Computed values

Compound & Symmetry & Case & Functional & Remark & Direct multiphonon capture cross-section at 300 K (electron capture at charge -1) [cm²] \\
\hline
4H-SiC & P63mc & O on C's site next to a vacancy of Si, on the hexagonal site of C and the quasi-cubic site of Si, net spin 1 μB at charge -1 and 0 μB at charge -2 & DD-r²SCAN + one-dimensional multiphonon theory with HSE06 coupling & such values missed their lab check badly, and real capture can be far faster & 1.2e-19 \\